Calculations on Ra3Bi2O6 (space group No. 139) with DFT-r2SCAN yield a density-of-states mass of conduction electrons of 2.2 m_0, an effective DOS Nc (T = 300 K) of 8e+19 per cm³, a gap to the next-higher conduction band of 1.03 eV, an effective mass of holes of 0.26 m_0, a hole DOS mass mdh of 0.77 m_0 and a 300 K effective density of valence-band states NV of 1.7e+19 per cm³.
Calculations on C12H16OSi (space group No. 4) with r2SCAN+rVV10 yield a density-of-states mass of conduction electrons of 5.1 m_0, an effective DOS Nc (T = 300 K) of 2.9e+20 per cm³, a gap to the next-higher conduction band of 0.06 eV, an effective mass of holes of 13 m_0, a hole DOS mass mdh of 10 m_0 and a 300 K effective density of valence-band states NV of 8.5e+20 per cm³.
With r2SCAN+U, we obtain for NaMnGeF5 (space group No. 15) a density-of-states mass of conduction electrons of 10 m_0, an effective DOS Nc (T = 300 K) of 8.2e+20 per cm³, a CB1–CB2 separation within the CBM spin channel of 0.62 eV, an effective mass of holes of 10 m_0, a hole DOS mass mdh of 15 m_0 and a 300 K effective density of valence-band states NV of 1.4e+21 per cm³.
Calculations on K2(O2)Cl (space group No. 139) with DFT-r2SCAN yield a density-of-states mass of conduction electrons of 6.0 m_0, an effective DOS Nc (T = 300 K) of 3.7e+20 per cm³, a CB1–CB2 separation within the CBM spin channel of 3.96 eV, a hole DOS mass mdh of 26 m_0, a 300 K effective density of valence-band states NV of 3.3e+21 per cm³ and a VB1–VB2 splitting in the spin channel of the VBM of 0.44 eV.
With r2SCAN+U, we obtain for Fr2CoF6 (space group No. 225) a density-of-states mass of conduction electrons of 19 m_0, an effective DOS Nc (T = 300 K) of 2.1e+21 per cm³, a CB1–CB2 separation within the CBM spin channel of 1.14 eV, an energy separation to the opposite-spin conduction band minimum of 0.47 eV, an effective mass of holes of 4.7 m_0 and a hole DOS mass mdh of 4.3 m_0.
Calculations on C24H24MnN6O4 (space group No. 2) with r2SCAN+rVV10 yield a density-of-states mass of conduction electrons of 5.2 m_0, an effective DOS Nc (T = 300 K) of 3e+20 per cm³, a CB1–CB2 separation within the CBM spin channel of 0.05 eV, a hole DOS mass mdh of 16 m_0, a 300 K effective density of valence-band states NV of 1.6e+21 per cm³ and a VB1–VB2 splitting in the spin channel of the VBM of 0.12 eV.
With r2SCAN+rVV10, we obtain for NaBiIn4S8 (space group No. 160) a density-of-states mass of conduction electrons of 0.17 m_0, an effective DOS Nc (T = 300 K) of 1.8e+18 per cm³, a gap to the next-higher conduction band of 1.18 eV, an effective mass of holes of 1.3 m_0, a hole DOS mass mdh of 5.4 m_0 and a 300 K effective density of valence-band states NV of 3.1e+20 per cm³.
Calculations on NH4I3 (space group No. 62) with r2SCAN+rVV10 yield a density-of-states mass of conduction electrons of 4.2 m_0, an effective DOS Nc (T = 300 K) of 2.1e+20 per cm³, a gap to the next-higher conduction band of 0.00 eV, an effective mass of holes of 3.5 m_0, a hole DOS mass mdh of 8.5 m_0 and a 300 K effective density of valence-band states NV of 6.2e+20 per cm³.
With DFT-r2SCAN, we obtain for BaB4O6F2 (space group P21/c) a density-of-states mass of conduction electrons of 0.63 m_0, an effective DOS Nc (T = 300 K) of 1.3e+19 per cm³, a gap to the next-higher conduction band of 0.28 eV, an effective mass of holes of 7.5 m_0, a hole DOS mass mdh of 9.2 m_0 and a 300 K effective density of valence-band states NV of 7e+20 per cm³.
Calculations on Zn3GeF8 (space group No. 8) with DFT-r2SCAN yield a density-of-states mass of conduction electrons of 1.4 m_0, an effective DOS Nc (T = 300 K) of 4.3e+19 per cm³, a gap to the next-higher conduction band of 1.00 eV, an effective mass of holes of 3.0 m_0, a hole DOS mass mdh of 6.0 m_0 and a 300 K effective density of valence-band states NV of 3.7e+20 per cm³.
Calculations on CaMn2O4 (space group No. 57) with r2SCAN+U yield a density-of-states mass of conduction electrons of 2.6 m_0, an effective DOS Nc (T = 300 K) of 1e+20 per cm³, a CB1–CB2 separation within the CBM spin channel of 0.02 eV, an effective mass of holes of 3.3 m_0, a hole DOS mass mdh of 3.6 m_0 and a 300 K effective density of valence-band states NV of 1.7e+20 per cm³.
With r2SCAN+U, we obtain for CaBiCrO5 (space group P21/c) a density-of-states mass of conduction electrons of 5.2 m_0, an effective DOS Nc (T = 300 K) of 3e+20 per cm³, a CB1–CB2 separation within the CBM spin channel of 0.00 eV, an energy separation to the opposite-spin conduction band minimum of 0.90 eV, an effective mass of holes of 10 m_0 and a hole DOS mass mdh of 5.6 m_0.
With r2SCAN+U, we obtain for Sr2CoPdO6 (space group No. 2) a density-of-states mass of conduction electrons of 8.1 m_0, an effective DOS Nc (T = 300 K) of 5.8e+20 per cm³, a CB1–CB2 separation within the CBM spin channel of 0.83 eV, an effective mass of holes of 8.4 m_0, a hole DOS mass mdh of 6.2 m_0 and a 300 K effective density of valence-band states NV of 3.9e+20 per cm³.
Calculations on C2H8N6O2 (space group No. 33) with r2SCAN+rVV10 yield a density-of-states mass of conduction electrons of 3.8 m_0, an effective DOS Nc (T = 300 K) of 1.9e+20 per cm³, a gap to the next-higher conduction band of 0.00 eV, an effective mass of holes of 17 m_0, a hole DOS mass mdh of 17 m_0 and a 300 K effective density of valence-band states NV of 1.8e+21 per cm³.
Calculations on Na2CaV4O12 (space group No. 125) with DFT-r2SCAN yield a density-of-states mass of conduction electrons of 21 m_0, an effective DOS Nc (T = 300 K) of 2.4e+21 per cm³, a gap to the next-higher conduction band of 0.00 eV, an effective mass of holes of 4.4 m_0, a hole DOS mass mdh of 5.1 m_0 and a 300 K effective density of valence-band states NV of 2.9e+20 per cm³.
Calculations on KVTeO6 (space group No. 163) with DFT-r2SCAN yield a density-of-states mass of conduction electrons of 2.8 m_0, an effective DOS Nc (T = 300 K) of 1.2e+20 per cm³, a gap to the next-higher conduction band of 0.00 eV, an effective mass of holes of 7.6 m_0, a hole DOS mass mdh of 11 m_0 and a 300 K effective density of valence-band states NV of 9.6e+20 per cm³.
Calculations on Na2PbUBr8 (space group No. 10) with r2SCAN+U yield a density-of-states mass of conduction electrons of 8.6 m_0, an effective DOS Nc (T = 300 K) of 6.3e+20 per cm³, a CB1–CB2 separation within the CBM spin channel of 0.00 eV, an energy separation to the opposite-spin conduction band minimum of 0.97 eV, an effective mass of holes of 0.83 m_0 and a hole DOS mass mdh of 2.1 m_0.
With r2SCAN+rVV10, we obtain for Rb2Mg3SiAs4 (space group No. 21) a density-of-states mass of conduction electrons of 1.1 m_0, an effective DOS Nc (T = 300 K) of 2.8e+19 per cm³, a gap to the next-higher conduction band of 0.71 eV, an effective mass of holes of 0.84 m_0, a hole DOS mass mdh of 1.3 m_0 and a 300 K effective density of valence-band states NV of 3.5e+19 per cm³.
With r2SCAN+U, we obtain for Cr3W(PO4)6 (space group No. 1) a density-of-states mass of conduction electrons of 5.5 m_0, an effective DOS Nc (T = 300 K) of 3.2e+20 per cm³, a CB1–CB2 separation within the CBM spin channel of 0.01 eV, an energy separation to the opposite-spin conduction band minimum of 1.92 eV, an effective mass of holes of 14 m_0 and a hole DOS mass mdh of 7.5 m_0.
Calculations on La3YbCu2O8 (space group No. 99) with DFT-r2SCAN yield a density-of-states mass of conduction electrons of 1.5 m_0, an effective DOS Nc (T = 300 K) of 4.5e+19 per cm³, a CB1–CB2 separation within the CBM spin channel of 0.18 eV, an effective mass of holes of 0.56 m_0, a hole DOS mass mdh of 1.5 m_0 and a 300 K effective density of valence-band states NV of 4.8e+19 per cm³.
With DFT-r2SCAN, we obtain for BiRuSbO6 (space group No. 163) a density-of-states mass of conduction electrons of 9.5 m_0, an effective DOS Nc (T = 300 K) of 7.3e+20 per cm³, a CB1–CB2 separation within the CBM spin channel of 0.18 eV, an effective mass of holes of 3.3 m_0, a hole DOS mass mdh of 4.8 m_0 and a 300 K effective density of valence-band states NV of 2.6e+20 per cm³.
With r2SCAN+rVV10, we obtain for BaAgSeI (space group No. 166) a density-of-states mass of conduction electrons of 0.36 m_0, an effective DOS Nc (T = 300 K) of 5.4e+18 per cm³, a gap to the next-higher conduction band of 0.41 eV, an effective mass of holes of 1.8 m_0, a hole DOS mass mdh of 2.1 m_0 and a 300 K effective density of valence-band states NV of 7.4e+19 per cm³.
Calculations on KScO2 (space group No. 194) with DFT-r2SCAN yield a density-of-states mass of conduction electrons of 2.0 m_0, an effective DOS Nc (T = 300 K) of 7.1e+19 per cm³, a gap to the next-higher conduction band of 0.31 eV, an effective mass of holes of 2.0 m_0, a hole DOS mass mdh of 7.0 m_0 and a 300 K effective density of valence-band states NV of 4.7e+20 per cm³.
Calculations on K7SrBi2B15O30 (space group R32) with DFT-r2SCAN yield a density-of-states mass of conduction electrons of 0.84 m_0, an effective DOS Nc (T = 300 K) of 1.9e+19 per cm³, a gap to the next-higher conduction band of 0.71 eV, an effective mass of holes of 1.5 m_0, a hole DOS mass mdh of 1.6 m_0 and a 300 K effective density of valence-band states NV of 5.3e+19 per cm³.
Calculations on RbNaHfS3 (space group No. 15) with r2SCAN+rVV10 yield a density-of-states mass of conduction electrons of 2.3 m_0, an effective DOS Nc (T = 300 K) of 8.6e+19 per cm³, a gap to the next-higher conduction band of 0.74 eV, an effective mass of holes of 1.1 m_0, a hole DOS mass mdh of 1.1 m_0 and a 300 K effective density of valence-band states NV of 3e+19 per cm³.
With r2SCAN+U, we obtain for NaNiRuF6 (space group C2/m) a density-of-states mass of conduction electrons of 20 m_0, an effective DOS Nc (T = 300 K) of 2.2e+21 per cm³, a CB1–CB2 separation within the CBM spin channel of 0.00 eV, an energy separation to the opposite-spin conduction band minimum of 0.87 eV, an effective mass of holes of 5.2 m_0 and a hole DOS mass mdh of 7.5 m_0.
With r2SCAN+rVV10, we obtain for BaPdSe2 (space group No. 63) a density-of-states mass of conduction electrons of 0.47 m_0, an effective DOS Nc (T = 300 K) of 8.1e+18 per cm³, a gap to the next-higher conduction band of 1.47 eV, an effective mass of holes of 1.7 m_0, a hole DOS mass mdh of 4.8 m_0 and a 300 K effective density of valence-band states NV of 2.7e+20 per cm³.
Calculations on PdSe2S4Br2 (space group No. 2) with r2SCAN+rVV10 yield a density-of-states mass of conduction electrons of 3.3 m_0, an effective DOS Nc (T = 300 K) of 1.5e+20 per cm³, a gap to the next-higher conduction band of 0.75 eV, an effective mass of holes of 2.9 m_0, a hole DOS mass mdh of 3.4 m_0 and a 300 K effective density of valence-band states NV of 1.6e+20 per cm³.
Calculations on C9H8N2S (space group No. 78) with r2SCAN+rVV10 yield a density-of-states mass of conduction electrons of 9.8 m_0, an effective DOS Nc (T = 300 K) of 7.7e+20 per cm³, a gap to the next-higher conduction band of 0.00 eV, an effective mass of holes of 7.5 m_0, a hole DOS mass mdh of 9.4 m_0 and a 300 K effective density of valence-band states NV of 7.2e+20 per cm³.
Calculations on Ca2LuWO6 (space group C2/m) with r2SCAN+U yield a density-of-states mass of conduction electrons of 2.4 m_0, an effective DOS Nc (T = 300 K) of 9.6e+19 per cm³, a CB1–CB2 separation within the CBM spin channel of 0.11 eV, an effective mass of holes of 5.3 m_0, a hole DOS mass mdh of 8.2 m_0 and a 300 K effective density of valence-band states NV of 5.9e+20 per cm³.
With DFT-r2SCAN, we obtain for Ba2DyTaO6 (space group Fm-3m) a density-of-states mass of conduction electrons of 2.4 m_0, an effective DOS Nc (T = 300 K) of 9.3e+19 per cm³, a gap to the next-higher conduction band of 0.00 eV, an effective mass of holes of 2.3 m_0, a hole DOS mass mdh of 7.3 m_0 and a 300 K effective density of valence-band states NV of 5e+20 per cm³.
With r2SCAN+rVV10, we obtain for KCa2YBr8 (space group No. 10) a density-of-states mass of conduction electrons of 5.7 m_0, an effective DOS Nc (T = 300 K) of 3.4e+20 per cm³, a gap to the next-higher conduction band of 0.00 eV, an effective mass of holes of 7.5 m_0, a hole DOS mass mdh of 6.6 m_0 and a 300 K effective density of valence-band states NV of 4.2e+20 per cm³.